When a C atom (in C8H20N2Si; bonded to 2 H, N and C; C-N 1.46 Å, C-C 1.52 Å; one of 2 alike) of reacted SiH2(NEt2)2 (split into C8H21N2Si (on Mo) and H (on Mo)) on adsorbate-free Mo (110) facet (coverage 0.65 × 10¹⁴ cm⁻²) is calculated with r2SCAN on r2SCAN+rVV10 geometries (remark: other products may be lower), the net Bader charge of the carbon atom in the ground state is 0.44 e, the final-state partial charge on C from Bader analysis, including the charge of the core hole is -0.73 e, the ΔN_Bader of the adsorbate (core-hole state minus ground state, overestimates charge transfer) is 0.46 and the range of initial-state C 1s core-level shifts among like atoms (max − min) is 0.26 eV.
When the reaction Si-CH3 + CH3OH → Si-OCH3 + CH4 of one molecule with one Si-CH3 bond in carbon-doped oxide (SiCOH) with one CH3 per Si (amorphous Si22C22O33H66 model) (product state for one representative 1.84 Å Si–C bond, attacked Si initially coordinated by 3 O and 1 C, leaving C by 3 H and 1 Si at 110°, 111° and 112° to that bond) is calculated with r2SCAN+rVV10 (remark: the glass is a bond-switching model), the interatomic distance from the attacked Si center to the O of the reacting molecule is 1.62 Å.
When Os on Ge's site in diamond-cubic Ge (Fd-3m) (in its lowest form at each charge) is calculated with hybrid DFT (HSE06), the E_f(ε) − E_f(0) for charge state q = -1 with EF at the VBM, biaxial strain ε = -2% in the (001) plane, most favorable orientation is -211 meV.
We ran RPBE//rev-vdW-DF2 on Ni(iPr-amd)2 adsorbed on Ni/Si-terminated NiSi(111) precovered with 3.9 I per nm² (1.54 nm² cell, iPr-amd: N,N'-diisopropylacetamidinate) (remark: the same calculation in rev-vdW-DF2 missed its lab check on clean surfaces) and found that its adsorbate binding energy (negative = attractive) is 0.53 eV.
When H–P bond cleavage in adsorbed PH on Cu(111), leaving H* and P* is calculated with optB88-vdW//rev-vdW-DF2 (remark: not checked against measurements), the ΔEr (each adsorbed species calculated separately) is -0.07 eV.
When an interstitial Ag atom in OSG (SiCOH) with two methyl groups per three Si atoms (q = -1 e, Fermi level in mid-gap, arithmetic mean over the global-minimum sites of the cells) is calculated with PBEsol on r2SCAN geometries (remark: not checked against measurements; the glass is a bond-switching model), the E_sol (ref. bulk Ag) is 3.97 eV and the solution energy referenced to the isolated Ag atom is 0.88 eV.
We ran rev-vdW-DF2 on the reaction Ru(dmbd)(CO)3* → Ru(CH3C(CH)C(CH2)CH3)(CO)3* + H* on Ru(10-15) precovered with 11.8 H per nm² (1.69 nm² cell, dmbd: 2,3-dimethylbutadiene) (remark: this method missed its lab check on clean surfaces' barriers; the clean surface was searched harder than the layer; it binds differently on the clean surface) and found that its ΔETS relative to the clean surface (gas-phase reference for both) is 2.28 eV.
When MoO2Cl2 on Si-terminated Mo3Si(110) with 7.4 Cl atoms per nm² preadsorbed (surface cell area 1.35 nm²) is calculated with r2SCAN+rVV10//rev-vdW-DF2 (remark: the same calculation in rev-vdW-DF2 missed its lab check on clean surfaces; the layer rearranges into a higher form than its reference, and a lower one may exist), the adsorbate binding energy (negative = attractive) is -1.28 eV.
We ran HSE06 on r2SCAN geometries on an In atom (bonded to 6 O; 3.62 Å from the defect) at interstitial H (charge -1; as a hydroxyl; nearest metals Zn at 2.4 Å, Ga at 2.6 Å, In at 2.7 Å, In at 2.8 Å and Ga at 3.0 Å) in amorphous In-Ga-Zn-O (In:Ga:Zn = 2:3:1) (remark: such values missed their lab check, which had only other elements; a learned potential made the glass; it may ionize in a larger cell; metals trap two of the electrons, and in HSE06 such forms are almost never as stable as charge +1) and found that its ¹¹⁵In quadrupolar coupling constant C_Q is -252 MHz.
When Si on W's site in amorphous W64B20N16 (mean over sites) is calculated with PBEsol on r2SCAN geometries (remark: not checked against measurements; a learned potential made the glass; sites were chosen for an easy hop of the host's atom), the migration barrier into a neighboring W vacancy is 0.21 eV.
When the transition state of the gas-phase reaction Ru(acac)2(CO)2 + C6H5OH → Ru(OC6H5)(acac)(CO)2 + Hacac (singlet path; second reactant: a molecular model of a phenolic hydroxyl; surface modeled: an oxidised carbon mask, or a resist; Hacac: acetylacetone (enol), acac: acetylacetonate) is calculated with ωB97X-D3(BJ), the r_H–O (forming bond) is 1.13 Å and the H–O Mayer bond order (forming bond) is 0.66.
When Ga-site Hf in zinc-blende gallium antimonide (F-43m) (charge state +1) is calculated with DFT (r2SCAN), the radial distance R of the 4 nearest Sb atoms from Hf is 2.78 Å and the longitudinal force constant ΦL(Hf–Sb) for the 4 Sb atoms nearest to Hf is 7.2 eV/Å².
When an interstitial Bi atom in porous organosilicate glass (SiCOH) with two methyls per three Si atoms (q = +1 e, Fermi level in mid-gap, arithmetic mean over the global-minimum sites of the cells) is calculated with DFT (r2SCAN) (remark: not checked against measurements; the glass is a bond-switching model), the E_sol (ref. bulk Bi) is 3.00 eV and the solution energy referenced to the isolated Bi atom is 0.72 eV.
We ran optB88-vdW//rev-vdW-DF2 on the reaction SiH3N(CH3)2* → SiH2N(CH3)2* + H* on Si-terminated CoSi2(111) precovered with 3.4 acac per nm² (1.49 nm² cell, acac: acetylacetonate) (remark: the same calculation in rev-vdW-DF2 missed its lab check on clean surfaces' barriers; the layer has a lower arrangement that the search missed; the surface itself rearranges; counts from the reactant's rearranged layer; the top may be too high, as its layer is in a higher form than the reactant's; the clean surface was searched harder than the layer; it binds differently on the clean surface; the clean surface's cell may differ in width; the clean surface's value is doubtful) and found that its ΔETS relative to the clean surface (gas-phase reference for both) is 1.16 eV.
When InAlP2 (P-4m2) with Cd on 3.12% of the In sites (3.4×10²⁰ cm⁻³) (ordered alloy, periodic array of neutral dopants, at the undoped r2SCAN lattice, no spin-orbit coupling) is calculated with TASK on r2SCAN geometries (remark: not checked against measurements), the p/NA is 1.
When the etch step (*O)2Si(OH)2 + HF(g) + MeOH(g) → (*O)2SiF(OH) + CH3OH(g) + H2O(g) (HF replacing OH, with MeOH as the proton's relay) on hydroxylated α-quartz SiO2(0001) with 9.7 geminal silanols per nm² (1.44 nm² surface cell) is calculated with transition-state theory on ωB97M-V//r2SCAN+rVV10 with a CCSD(T) cluster correction (remark: r2SCAN+rVV10 missed its lab check on barriers; the products lie above the transition state), the log10 of the first-order rate constant in s⁻¹ for reaction of the adsorbed reactant at 25 °C is 0.4, the log10 of the first-order rate constant in s⁻¹ for reaction of the adsorbed reactant at 250 °C is 5.5 and the log10 of the first-order rate constant in s⁻¹ for reaction of the adsorbed reactant at 600 °C is 8.3.
When the first-order saddle point of the gas-phase OAT reaction PtCl2(CO)2 + N2O -> PtOCl2(CO)2 + N2 (S = 1 pathway) is calculated with ωB97X-D3(BJ), the magnitude of the imaginary wavenumber is 738 cm⁻¹, the Σq_Hirshfeld (atoms of reactant 1) is 0.19 e and the net spin population on the first reactant fragment is 1.39.
When a hydroxyl's O at interstitial H (charge +1) in amorphous In-Zn oxide (In:Zn = 1:2) is calculated with r2SCAN with a full core hole (remark: such values missed their lab check; a learned potential made the glass; some sites aren't minima in HSE06; some sites include a lasting rearrangement of the glass), the ⟨E_onset⟩ of the O K edge (mean of 27 sites, σ_abs = 0.25 Mb, broadening 1 eV, aligned to exp. ZnO peak) is 533.35 eV, the min E_onset of the O K edge (27 sites, σ_abs = 0.25 Mb, broadening 1 eV, aligned to exp. ZnO peak) is 532.73 eV, the maximum O K-edge absorption onset over 27 sites (cross-section threshold 0.25 Mb, 1 eV broadening, calibrated to the measured ZnO peak) is 533.84 eV, the 1σ spread in the O K-edge onset energy across 27 sites is 0.29 eV, the arithmetic mean of the oxygen K-edge onsets of the 3 sites whose bonding environment is 2 In (defined at 0.25 Mb, 1 eV spectral broadening, energy axis calibrated with the measured ZnO peak) is 533.01 eV and the O K-edge absorption onset averaged over the 6 sites bonded to 2 In and 1 Zn (0.25 Mb threshold, 1 eV broadening, calibrated to the measured ZnO peak) is 533.36 eV.
When Si2H6* → SiH3SiH2* + H* on F-precovered, Si-terminated NbSi2(10-12) (16.3 F/nm²) (surface cell area 1.53 nm²) is calculated with RPBE//rev-vdW-DF2 (remark: the layer has a lower arrangement that the search missed; the surface itself rearranges; the layer rearranges into a higher form than its reference, and a lower one may exist; may include a further rebuilding of the surface; it binds differently on the clean surface), the ΔETS relative to the clean surface (gas-phase reference for both) is 2.18 eV.
We ran HSE06 ΔSCF on a Hf atom (bonded to 6 O at 2.03 to 2.22 Å; 4.9 Å from the defect's centre; 3.2 Å into the amorphous HfO2 from the interface) at interstitial O (charge 0; 0.7 Å into the amorphous SiO2 from the interface) in a stack of a-HfO2/a-SiO2 stack (remark: atoms' shifts narrowly missed their lab check; one small model of the interface; includes a wider rearrangement of the stack; atoms move off their sites; the frozen core made Hf's shifts 21% too large in test molecules) and found that its Hf 4f binding energy shift relative to the average inside the defect-free amorphous HfO2 is 0.69 eV.
We ran PBE0-D3(BJ)//ωB97X-D3(BJ) on the gas-phase dissociative electron attachment e⁻ + Ti(NHMe)(NMe2)3 → Ti(NHMe)(NMe2)2⁻ + NMe2 (remark: not checked against measurements; a ground state's spin is unsure) and found that its thermochemical threshold at 0 K is 3.22 eV.
We ran ωB97M-V/C-PCM//B3LYP-D4 on the aqueous oxidation of the Si-Si bond of Si(OH)3-Si(OH)3 (a cluster model of silicon) by peracetic acid (extra explicit H2O: 3, etchant: 1 mol/L, reaction type: multistep oxidation) (remark: this method missed its lab check) and found that its maximum Gibbs energy rise from the reactants or any minimum to a later transition state at 25 °C is 90.1 kJ mol⁻¹ and its log10(k_Eyring/s⁻¹) per bond at 25 °C with 1 mol/L etchant is -3.0.
When the metathesis reaction RuOF4 + AlI3 → RuOF3I + AlFI2 in the gas phase is calculated with r2SCAN-D4//ωB97X-D3(BJ) (remark: not checked against measurements), the relative enthalpy ΔH of the singlet TS in step 2 of 2 at 298 K (separated reactants as zero) is -123.2 kJ mol⁻¹.
When Ge-site Ta in ordered GeSe0.75S0.25 (P-1) (ordered alloy, Wyckoff 2i, site coordination 1 S + 2 Se, d_avg = 2.53 Å) is calculated with DD-RSH-CAM (remark: spin-orbit coupling matters here, and is left out; less sure for a partly filled d or f shell), the (+/2+) level relative to the valence band maximum is 0.34 eV, the (+/2+) level's depth below the conduction band minimum is 1.07 eV, the (0/+) level relative to the valence band maximum is 0.72 eV, the (0/+) level's depth below the conduction band minimum is 0.69 eV, the (-/0) level relative to the valence band maximum is 1.11 eV and the (-/0) level's depth below the conduction band minimum is 0.31 eV.